First-principles data

crystal	system	theory	nearest-neighbour H–Mo distance, charge state 0 [Å]
2H-MoTe2	hydrogen interstitial (H_i)	r²SCAN+rVV10	1.88